Calculated properties

*CH₃CH₂C(O)CHCHCCH + *O → *CH₃CHC(O)CHCHCCH + *OH on Mo(110)
functional: r²SCAN+rVV10//rev-vdW-DF2
remark: not checked against measurements
reaction energy relative to isolated adsorbed species, without coadsorbate interactions: 0.70 eV

intermediate in the aqueous oxidation of the Si-Ge bond of Si(GeH3)F2-GeH3 (a cluster model of SiGe) by H2O2, 3 further explicit waters, etchant at 1 mol/L, multistep oxidation; at this point: adduct
functional: B3LYP-D4/C-PCM
length of the Si–Ge bond to the leaving group: 2.415 Å
silicon–oxygen distance in the new bond: 1.845 Å
new bond–leaving group bond angle: 86 °

NiSi₂ (#225), Ni lattice sites left vacant at random, mean over directions with stationary atoms, defect-to-lattice-site ratio 12.1:100, or 36% of the nickel positions
functional: LDA + Kubo-Greenwood on PBEsol geometries
remark: not checked against measurements
residual resistivity ρ_0: 70.5 μΩ·cm
residual resistivity per unit defect concentration: 5.8 μΩ cm per % of sites

PF₃⁻ formation from Mo(CO)₃(PF₃) by gas-phase DEA with loss of neutral Mo(CO)₃
functional: ωB97M-V//ωB97X-D3(BJ)
remark: not checked against measurements
minimum energy thermochemically required for the reaction at 0 K: 1.77 eV

amorphous HfO₂ with a surface OH density of 6.7 nm⁻², C atom (bonded to 3 F and C; C-F 1.33 to 1.35 Å, C-C 1.54 Å) of intact adsorbed hexafluoroacetylacetone (enol), areal coverage of 0.84 per square nanometer
functional: r²SCAN+rVV10
remark: one small patch, and a learned potential made the glass; at best metastable, as a reacted form is lower; a bond of the surface opens
z coordinate relative to the highest non-hydrogen atom of the slab without adsorbate: 0.4 Å

Rh(111) surface with adsorbed Rh(cyclo[CCHCHCHCH])(CO)₂
functional: rev-vdW-DF2
remark: this method missed its lab check; a ligand is bound by another atom than usual
E_f (vs. Rh(s), CH₄(g), H₂O(g), H₂(g)): 6.62 eV

Si-doped tetragonal Hf₀.₅Zr₀.₅O₂ (P42/nmc) with 18.8% of the cation sites substituted, σ = 0, single SQS configuration, Hf₁₃Zr₁₃Si₆O₆₄
functional: r2SCAN meta-GGA
remark: not checked against measurements; the tetragonal cell is distorted, and is tetragonal only on average
min(a_pc, b_pc, c_pc): 4.982 Å
b_pc (a_pc ≤ b_pc ≤ c_pc): 5.026 Å
longest pseudocubic lattice parameter: 5.269 Å

reaction Sc(Me-amd)(Cp)* → Sc(Cp)* + Me-amd* on Al/Sc-terminated Al3Sc(111), Me-amd: N,N'-dimethylacetamidinate
functional: harmonic transition-state theory on r²SCAN+rVV10//rev-vdW-DF2
remark: the same calculation in rev-vdW-DF2 missed its lab check on barriers; no saddle, and the path may rise further
log10 of the forward rate coefficient in s⁻¹ at 200 °C: 5.2
log10 of the forward rate coefficient in s⁻¹ at 300 °C: 6.4
log10 of the forward rate coefficient in s⁻¹ at 400 °C: 7.2
300 °C reverse rate constant per site at unit coverages, log10(k/s⁻¹): 11.7

a shorted capacitor of tetragonal (P4mm) BaTiO3 (001) between Ag(001) electrodes, 16 cation planes thick, ending in TiO2 below and BaO above, fcc Ag strained to fit the film, abrupt single-domain model, polarized toward the top interface, reached by spontaneous reversal from the opposite polarity
functional: PBEsol on r²SCAN+rVV10 geometries
remark: the same calculation in HSE06 missed its lab check; carriers spilled into the film in r2SCAN+rVV10, so barriers and fields reflect a pinned band edge, not the interface
Schottky barrier for electrons Φ_Bn (P away from the contact): -0.13 eV
n-type SBH (polarization into the interface): -0.10 eV
hole barrier height for polarization directed away from the interface: 1.95 eV
Φ_p (P pointing toward the interface): 1.92 eV

OH/NH-terminated β-Si₃N₄(0001) (6.0 and 6.0 nm⁻², respectively), etch step (*N)2(*NH)SiF + HF(g) + H2O(g) → (*N)(*NH)SiF2 + *NH + H2O(g) (HF breaking the Si-N back bond (to *N), with H2O as the proton's relay), surface unit cell of 1.50 nm²
functional: ωB97M-V//r²SCAN+rVV10 with a CCSD(T) cluster correction
remark: not checked against measurements; a better way to the gas may need less; the surface is metastable, as it has a lower form
desorption energy of the product molecule: 0.51 eV

gas-phase dissociative electron attachment e⁻ + GeH2(OMe) → GeH2 + OCH3⁻
functional: r²SCAN-D4//ωB97X-D3(BJ)
remark: not checked against measurements
minimum energy thermochemically required for the reaction at 0 K: 1.28 eV

a free-standing (110) film of 3 cation layers cut from rock salt (Fm-3m) AlN, bare
functional: r²SCAN+rVV10
remark: not checked against measurements
eff. coordination no., cation layer 1 from the surface, avg. of both faces: 4.0
eff. coordination no., cation layer 2 from the surface, avg. of both faces: 6.0